First-principles data

antifluorite K2Te, +1% axial strain in the [001] direction; PBEsol (remark: without LO-TO splitting); maximum zone-center phonon frequency (no LO-TO splitting): 112 cm^-1
Na2PdH2 (space group I4/mmm, no. 139); PBE; formation enthalpy: -0.26 eV per atom
ScInN2 (space group R3m, no. 160); rSCAN; direction-averaged hole mass mh (harmonic mean): 0.931 mₑ
SiGe (space group Pmma, no. 51), (001) plane strained biaxially by -1%; LAK; theoretical direct band gap: 1.168 eV